Relaxed structures from a DFT study of Zn on Ga's site at the Ga core of the Lomer edge dislocation in GaP (F-43m)

They can include metastable forms and reference structures, such as a clean host or a free molecule. Learned potentials proposed many of the starting structures, and made any amorphous part.

The defect in the dipole's cell (Ga279P280Zn, net moment 1 μB), relaxed in r2SCAN:
560
Lattice="19.1433 -19.3605 -1.9294 19.1434 19.3605 1.9258 0 0 15.4207" pbc="T T T"
Ga 19.183 -17.299 -0.002
P 17.373 -15.87 -0.001
P 21.199 -15.92 -0.001
Ga 19.66 -11.772 -0.001
Ga 23.498 -11.804 0.001
Ga 15.912 -11.674 -0.001
Ga 12.147 -11.511 -0.001
P 21.593 -10.388 -0.002
P 25.488 -10.447 -0.006
P 10.207 -10.26 -0.001
P 14.079 -10.266 -0.001
P 17.821 -10.338 -0.001
Ga 8.289 -6.429 -0.004
Ga 12.126 -6.429 -0.005
Ga 15.873 -6.311 0
Ga 19.591 -6.221 -0.002
Ga 23.446 -6.206 -0.002
Ga 27.377 -6.128 -0.001
Ga 31.325 -6.128 -0.002
P 10.207 -5.185 -0.017
P 6.464 -5.024 -0.002
P 13.951 -5.025 -0.003
P 17.654 -4.838 -0.002
P 21.463 -4.823 -0.002
P 25.352 -4.769 -0.002
P 33.35 -4.769 -0.003
P 29.351 -4.656 -0.002
Ga 8.997 -1.169 -0.033
Ga 11.418 -1.17 -0.033
Ga 5.33 -0.781 -0.008
Ga 15.085 -0.781 -0.01
Ga 1.478 -0.708 -0.001
Ga 18.936 -0.708 -0.002
Ga 22.824 -0.668 -0.002
Ga 35.878 -0.668 -0.003
Ga 26.778 -0.577 -0.002
Ga 31.924 -0.576 -0.003
P 18.803 -18.645 1.926
Ga 17.588 -14.509 1.926
Ga 21.403 -14.548 1.926
P 23.406 -13.204 1.925
P 19.544 -13.141 1.926
P 15.838 -12.999 1.926
Ga 10.207 -8.972 1.927
Ga 14.072 -8.975 1.926
Ga 17.825 -8.998 1.927
Ga 21.599 -8.998 1.926
Ga 25.481 -9.024 1.925
P 8.271 -7.713 1.926
P 12.143 -7.713 1.925
P 15.946 -7.626 1.927
P 19.688 -7.59 1.926
P 23.527 -7.608 1.925
P 27.417 -7.562 1.925
Ga 10.207 -3.929 1.914
Ga 6.562 -3.72 1.929
Ga 13.854 -3.72 1.928
Ga 17.46 -3.481 1.926
Ga 21.277 -3.449 1.926
Ga 25.218 -3.372 1.925
Ga 33.484 -3.372 1.925
Ga 29.351 -3.226 1.925
P 8.473 -2.451 1.884
P 11.942 -2.452 1.883
P 4.927 -2.117 1.926
P 15.488 -2.117 1.925
P 19.274 -2.058 1.926
P 23.136 -2.03 1.926
P 35.565 -2.03 1.925
P 27.148 -1.927 1.925
P 31.554 -1.928 1.925
Ga 7.934 1.854 1.904
Ga 12.481 1.853 1.903
Ga 3.918 2.027 1.926
Ga 16.497 2.027 1.924
Ga 20.375 2.062 1.925
Ga 24.168 2.117 1.926
Ga 34.534 2.118 1.924
Ga 27.699 2.572 1.925
Ga 31.003 2.572 1.925
P 10.207 2.987 1.925
P 6.024 3.328 1.936
P 14.39 3.328 1.935
P 18.359 3.44 1.927
P 22.185 3.49 1.926
P 25.755 3.767 1.926
P 32.947 3.767 1.925
P 29.351 4.117 1.925
Ga 16.06 7.557 1.93
Ga 19.899 7.588 1.927
Ga 23.646 7.686 1.926
Ga 27.411 7.849 1.925
P 10.207 8.88 1.93
P 14.07 8.914 1.923
P 17.965 8.972 1.927
P 21.738 9.023 1.926
P 25.479 9.094 1.925
Ga 19.967 13.14 1.927
Ga 23.685 13.05 1.927
Ga 16.113 13.154 1.927
P 18.095 14.537 1.926
P 21.904 14.523 1.926
Ga 8.259 7.412 1.953
Ga 12.156 7.412 1.953
Ga 23.498 -11.804 3.85
Ga 19.183 -17.298 3.854
P 17.373 -15.87 3.853
P 21.199 -15.92 3.852
Ga 19.66 -11.772 3.853
Ga 15.912 -11.675 3.854
Ga 12.147 -11.512 3.854
P 21.593 -10.388 3.853
P 25.488 -10.447 3.857
P 10.207 -10.26 3.854
P 14.079 -10.266 3.854
P 17.821 -10.338 3.854
Ga 8.29 -6.429 3.855
Ga 12.124 -6.429 3.854
Ga 15.875 -6.312 3.854
Ga 19.591 -6.221 3.853
Ga 23.446 -6.206 3.853
Ga 27.377 -6.128 3.852
Ga 31.325 -6.128 3.852
P 10.207 -5.178 3.855
P 6.465 -5.025 3.855
P 13.95 -5.025 3.854
P 17.653 -4.837 3.854
P 21.463 -4.823 3.853
P 25.351 -4.769 3.853
P 33.351 -4.769 3.853
P 29.351 -4.656 3.853
Ga 8.874 -1.292 3.855
Ga 11.542 -1.292 3.854
Ga 5.344 -0.782 3.855
Ga 15.072 -0.783 3.854
Ga 1.488 -0.708 3.855
Ga 18.927 -0.708 3.854
Ga 22.82 -0.668 3.853
Ga 35.882 -0.668 3.852
Ga 26.777 -0.577 3.853
Ga 31.925 -0.576 3.852
P 7.477 0.538 3.855
P 12.939 0.538 3.854
P 3.544 0.678 3.855
P 16.871 0.678 3.854
P 20.756 0.716 3.854
P 24.649 0.785 3.854
P 34.053 0.785 3.852
P 28.23 1.292 3.853
P 30.472 1.292 3.853
Zn 10.207 4.46 3.855
Ga 6.182 4.744 3.855
Ga 14.233 4.744 3.854
Ga 18.155 4.812 3.854
Ga 21.971 4.851 3.854
Ga 25.657 5.089 3.853
Ga 33.045 5.089 3.852
Ga 29.351 5.364 3.852
P 8.251 5.979 3.855
P 12.163 5.978 3.854
P 16.152 6.156 3.854
P 20.014 6.219 3.854
P 23.72 6.362 3.853
P 27.417 6.568 3.853
P 31.284 6.568 3.852
Ga 10.208 10.321 3.855
Ga 14.077 10.337 3.854
Ga 17.959 10.362 3.854
Ga 21.733 10.362 3.854
Ga 25.486 10.385 3.853
P 23.613 11.734 3.854
P 12.142 11.798 3.854
P 16.032 11.752 3.854
P 19.87 11.771 3.854
Ga 18.281 15.912 3.854
Ga 22.098 15.88 3.853
P 20.284 17.302 3.854
P 18.794 -18.645 5.781
Ga 21.406 -14.551 5.779
Ga 17.59 -14.509 5.781
P 23.414 -13.204 5.777
P 19.548 -13.141 5.78
P 15.839 -12.999 5.781
Ga 10.207 -8.972 5.782
Ga 14.072 -8.975 5.782
Ga 17.826 -8.998 5.781
Ga 21.599 -8.998 5.78
Ga 25.481 -9.021 5.779
P 8.271 -7.713 5.784
P 12.143 -7.713 5.783
P 15.946 -7.626 5.781
P 19.688 -7.59 5.781
P 23.526 -7.607 5.782
P 27.417 -7.562 5.78
Ga 10.207 -3.929 5.795
Ga 6.561 -3.72 5.781
Ga 13.853 -3.72 5.78
Ga 17.46 -3.481 5.781
Ga 21.277 -3.449 5.781
Ga 25.218 -3.372 5.78
Ga 33.484 -3.372 5.78
Ga 29.351 -3.226 5.78
P 8.473 -2.452 5.825
P 11.942 -2.452 5.826
P 4.926 -2.117 5.784
P 15.488 -2.117 5.783
P 19.274 -2.058 5.781
P 23.136 -2.03 5.781
P 35.565 -2.03 5.78
P 27.148 -1.927 5.78
P 31.554 -1.928 5.78
Ga 7.934 1.854 5.806
Ga 12.481 1.853 5.805
Ga 3.918 2.027 5.785
Ga 16.497 2.027 5.783
Ga 20.375 2.062 5.782
Ga 24.168 2.117 5.781
Ga 34.534 2.118 5.779
Ga 27.7 2.572 5.78
Ga 31.002 2.572 5.78
P 10.207 2.987 5.784
P 6.025 3.328 5.774
P 14.39 3.328 5.773
P 18.359 3.44 5.78
P 22.185 3.49 5.781
P 25.755 3.767 5.78
P 32.947 3.767 5.78
P 29.351 4.118 5.78
Ga 8.259 7.412 5.756
Ga 12.156 7.412 5.756
Ga 16.06 7.556 5.778
Ga 19.899 7.588 5.781
Ga 23.647 7.686 5.781
Ga 27.411 7.849 5.78
P 10.208 8.88 5.779
P 14.07 8.914 5.786
P 17.965 8.972 5.782
P 21.738 9.022 5.781
P 25.479 9.094 5.781
Ga 23.684 13.049 5.781
Ga 19.967 13.139 5.782
Ga 16.113 13.154 5.782
P 18.096 14.538 5.782
P 21.905 14.523 5.781
Ga 19.177 -17.299 7.709
P 17.37 -15.869 7.708
P 21.19 -15.918 7.708
Ga 19.661 -11.773 7.708
Ga 23.499 -11.807 7.705
Ga 15.913 -11.675 7.709
Ga 12.148 -11.511 7.709
P 25.494 -10.455 7.706
P 21.596 -10.389 7.707
P 10.207 -10.26 7.71
P 14.08 -10.266 7.709
P 17.822 -10.338 7.708
Ga 8.289 -6.429 7.714
Ga 12.126 -6.429 7.713
Ga 15.873 -6.311 7.708
Ga 19.592 -6.221 7.709
Ga 23.446 -6.206 7.709
Ga 27.378 -6.128 7.707
Ga 31.324 -6.128 7.707
P 10.207 -5.185 7.726
P 6.464 -5.025 7.712
P 13.951 -5.025 7.711
P 17.654 -4.838 7.709
P 21.463 -4.823 7.709
P 25.352 -4.769 7.708
P 33.35 -4.769 7.708
P 29.351 -4.656 7.708
Ga 8.997 -1.169 7.742
Ga 11.417 -1.169 7.742
Ga 5.329 -0.781 7.718
Ga 15.084 -0.781 7.717
Ga 1.478 -0.707 7.711
Ga 18.936 -0.707 7.709
Ga 22.824 -0.668 7.709
Ga 35.878 -0.668 7.707
Ga 26.778 -0.576 7.708
Ga 31.924 -0.576 7.708
P 7.423 0.52 7.712
P 12.991 0.52 7.712
P 3.527 0.674 7.709
P 16.887 0.674 7.707
P 20.763 0.715 7.708
P 24.652 0.785 7.708
P 34.05 0.786 7.707
P 28.23 1.292 7.708
P 30.472 1.292 7.708
Ga 10.207 4.436 7.697
Ga 6.168 4.715 7.702
Ga 14.247 4.715 7.701
Ga 18.152 4.809 7.707
Ga 21.969 4.851 7.708
Ga 25.657 5.089 7.708
Ga 33.045 5.089 7.707
Ga 29.351 5.364 7.708
P 8.254 5.973 7.702
P 12.161 5.973 7.702
P 16.144 6.157 7.706
P 20.011 6.219 7.708
P 23.719 6.362 7.708
P 27.417 6.568 7.708
P 31.285 6.568 7.707
Ga 10.208 10.321 7.702
Ga 14.078 10.339 7.708
Ga 17.959 10.362 7.709
Ga 21.733 10.362 7.708
Ga 25.486 10.385 7.708
P 23.612 11.734 7.708
P 12.141 11.798 7.709
P 16.032 11.753 7.711
P 19.87 11.771 7.709
Ga 18.281 15.912 7.709
Ga 22.098 15.879 7.709
P 20.284 17.302 7.709
P 18.793 -18.645 9.636
Ga 21.403 -14.551 9.636
Ga 17.589 -14.509 9.636
P 23.411 -13.201 9.636
P 19.546 -13.139 9.636
P 15.839 -12.998 9.637
Ga 10.207 -8.971 9.638
Ga 14.074 -8.976 9.638
Ga 17.826 -8.998 9.636
Ga 21.601 -9 9.635
Ga 25.485 -9.027 9.636
P 8.27 -7.715 9.641
P 12.145 -7.715 9.64
P 15.947 -7.626 9.636
P 19.69 -7.591 9.636
P 23.53 -7.611 9.635
P 27.417 -7.563 9.635
Ga 10.207 -3.889 9.643
Ga 6.572 -3.714 9.64
Ga 13.843 -3.715 9.64
Ga 17.464 -3.481 9.638
Ga 21.28 -3.448 9.636
Ga 25.22 -3.372 9.636
Ga 33.482 -3.372 9.635
Ga 29.351 -3.225 9.635
P 8.453 -2.437 9.644
P 11.961 -2.438 9.644
P 4.918 -2.126 9.639
P 15.496 -2.126 9.638
P 19.28 -2.06 9.636
P 23.14 -2.031 9.636
P 35.562 -2.031 9.635
P 27.15 -1.927 9.636
P 31.552 -1.927 9.635
Ga 7.87 1.839 9.641
Ga 12.545 1.839 9.641
Ga 3.896 2.019 9.638
Ga 16.519 2.019 9.637
Ga 20.381 2.061 9.636
Ga 24.17 2.118 9.636
Ga 34.532 2.118 9.635
Ga 27.7 2.572 9.635
Ga 31.002 2.572 9.635
P 10.207 2.991 9.644
P 5.997 3.334 9.636
P 14.417 3.334 9.636
P 18.368 3.443 9.636
P 22.189 3.491 9.636
P 25.756 3.768 9.636
P 32.946 3.768 9.635
P 29.351 4.118 9.635
Ga 8.271 7.413 9.63
Ga 12.144 7.412 9.629
Ga 16.059 7.553 9.634
Ga 19.898 7.587 9.636
Ga 23.646 7.686 9.635
Ga 27.411 7.849 9.636
P 10.208 8.884 9.635
P 14.064 8.906 9.636
P 17.962 8.971 9.636
P 21.736 9.022 9.636
P 25.479 9.094 9.636
Ga 23.685 13.05 9.635
Ga 19.967 13.139 9.637
Ga 16.112 13.154 9.638
P 18.095 14.537 9.637
P 21.904 14.522 9.636
Ga 19.177 -17.299 11.564
P 17.37 -15.869 11.564
P 21.19 -15.918 11.564
Ga 19.661 -11.772 11.565
Ga 23.499 -11.807 11.566
Ga 15.914 -11.675 11.565
Ga 12.148 -11.511 11.565
P 25.494 -10.454 11.565
P 21.596 -10.389 11.564
P 10.207 -10.261 11.565
P 14.081 -10.268 11.564
P 17.822 -10.337 11.564
Ga 8.291 -6.421 11.565
Ga 12.123 -6.421 11.564
Ga 15.874 -6.311 11.564
Ga 19.593 -6.222 11.563
Ga 23.447 -6.206 11.562
Ga 27.378 -6.128 11.564
Ga 31.324 -6.128 11.564
P 10.207 -5.173 11.565
P 6.46 -5.027 11.565
P 13.955 -5.027 11.564
P 17.657 -4.84 11.564
P 21.465 -4.824 11.563
P 25.353 -4.769 11.563
P 33.349 -4.77 11.563
P 29.351 -4.655 11.563
Ga 8.997 -1.184 11.565
Ga 11.418 -1.185 11.565
Ga 5.327 -0.785 11.566
Ga 15.087 -0.785 11.564
Ga 1.475 -0.71 11.566
Ga 18.939 -0.71 11.564
Ga 22.825 -0.668 11.564
Ga 35.876 -0.668 11.562
Ga 26.779 -0.576 11.563
Ga 31.923 -0.576 11.563
P 7.426 0.517 11.565
P 12.987 0.517 11.565
P 3.523 0.671 11.566
P 16.89 0.671 11.564
P 20.765 0.715 11.564
P 24.653 0.785 11.564
P 34.049 0.786 11.562
P 28.23 1.292 11.563
P 30.472 1.292 11.563
Ga 10.207 4.455 11.565
Ga 6.159 4.717 11.565
Ga 14.256 4.717 11.565
Ga 18.155 4.81 11.564
Ga 21.97 4.851 11.564
Ga 25.657 5.089 11.563
Ga 33.045 5.089 11.563
Ga 29.351 5.364 11.563
P 8.25 5.975 11.565
P 12.165 5.975 11.565
P 16.147 6.16 11.564
P 20.012 6.221 11.564
P 23.719 6.362 11.563
P 27.417 6.568 11.563
P 31.285 6.568 11.563
Ga 10.208 10.323 11.565
Ga 14.073 10.334 11.564
Ga 17.957 10.36 11.564
Ga 21.732 10.362 11.563
Ga 25.485 10.385 11.565
P 16.029 11.749 11.565
P 23.611 11.734 11.563
P 12.141 11.798 11.565
P 19.868 11.769 11.564
Ga 18.278 15.912 11.564
Ga 22.093 15.879 11.565
P 20.278 17.301 11.563
P 18.794 -18.645 13.492
Ga 21.406 -14.551 13.493
Ga 17.59 -14.509 13.492
P 23.414 -13.203 13.494
P 19.548 -13.14 13.492
P 15.84 -12.999 13.493
Ga 10.208 -8.97 13.492
Ga 14.073 -8.975 13.491
Ga 17.825 -8.997 13.493
Ga 21.6 -8.998 13.492
Ga 25.481 -9.021 13.492
P 8.27 -7.715 13.489
P 12.145 -7.714 13.489
P 15.946 -7.626 13.492
P 19.689 -7.59 13.492
P 23.527 -7.607 13.489
P 27.417 -7.562 13.491
Ga 10.207 -3.889 13.486
Ga 6.572 -3.714 13.49
Ga 13.843 -3.715 13.489
Ga 17.465 -3.481 13.49
Ga 21.281 -3.449 13.491
Ga 25.22 -3.372 13.491
Ga 33.482 -3.372 13.49
Ga 29.351 -3.226 13.491
P 8.454 -2.437 13.485
P 11.961 -2.438 13.485
P 4.918 -2.126 13.492
P 15.497 -2.127 13.49
P 19.28 -2.06 13.492
P 23.14 -2.031 13.491
P 35.562 -2.031 13.49
P 27.149 -1.928 13.491
P 31.552 -1.928 13.49
Ga 7.869 1.839 13.489
Ga 12.545 1.839 13.489
Ga 3.896 2.019 13.493
Ga 16.519 2.019 13.491
Ga 20.381 2.061 13.491
Ga 24.17 2.118 13.491
Ga 34.532 2.118 13.49
Ga 27.7 2.572 13.491
Ga 31.002 2.572 13.491
P 10.207 2.991 13.486
P 5.997 3.334 13.494
P 14.417 3.334 13.494
P 18.368 3.443 13.492
P 22.189 3.491 13.492
P 25.756 3.768 13.491
P 32.946 3.768 13.49
P 29.351 4.118 13.491
Ga 8.271 7.413 13.5
Ga 12.144 7.413 13.5
Ga 16.059 7.554 13.495
Ga 19.898 7.588 13.493
Ga 23.645 7.685 13.492
Ga 27.41 7.849 13.491
P 10.207 8.884 13.495
P 14.064 8.906 13.494
P 17.962 8.971 13.493
P 21.737 9.023 13.492
P 25.477 9.092 13.491
Ga 23.684 13.05 13.491
Ga 19.965 13.139 13.492
Ga 16.112 13.154 13.491
P 18.093 14.537 13.491
P 21.901 14.52 13.491
P 7.423 0.52 15.418
P 12.991 0.52 15.417
P 3.527 0.674 15.423
P 16.887 0.674 15.421
P 20.763 0.716 15.419
P 24.652 0.785 15.419
P 34.05 0.786 15.418
P 28.23 1.292 15.418
P 30.472 1.292 15.418
Ga 10.207 4.436 15.433
Ga 6.168 4.715 15.428
Ga 14.247 4.715 15.428
Ga 18.152 4.81 15.421
Ga 21.969 4.851 15.42
Ga 25.656 5.089 15.419
Ga 33.045 5.089 15.418
Ga 29.351 5.364 15.419
P 8.254 5.973 15.428
P 12.161 5.973 15.428
P 16.144 6.157 15.423
P 20.011 6.22 15.42
P 23.719 6.362 15.419
P 27.417 6.568 15.419
P 31.285 6.568 15.418
Ga 10.208 10.322 15.428
Ga 14.078 10.339 15.421
Ga 17.959 10.362 15.421
Ga 21.733 10.363 15.42
Ga 25.485 10.385 15.418
P 23.612 11.735 15.419
P 12.141 11.799 15.42
P 16.032 11.753 15.418
P 19.869 11.771 15.42
Ga 18.278 15.911 15.419
Ga 22.093 15.879 15.418
P 20.278 17.3 15.419
